Calculated properties

an N vacancy with added 2 H near the interface of Si3N4 on Si(001), 2.1 Å into the amorphous Si3N4 from interface 1 / HISS (remark: one site in one model; includes a wider rearrangement of the stack; the defect moves or rebonds away from this site; not checked against measurements) / E_b relative to 2 free H atoms (positive if bound), at fixed charge q = -1 7.96 eV
near-interface N vacancy complexed with 2 H atoms for Si3N4 on the polar faces of GaN, amorphous Si3N4 on GaN(0001) (Ga face), interface no. 1, 1.5 Å from the interface into the Si3N4 / HISS (remark: one site in one model; the defect moves or rebonds away from this site; the passivant doesn't stay bonded at the defect; not checked against measurements) / E_b(2 H), free-atom reference, positive if bound, E_F at E_V(GaN) 8.77 eV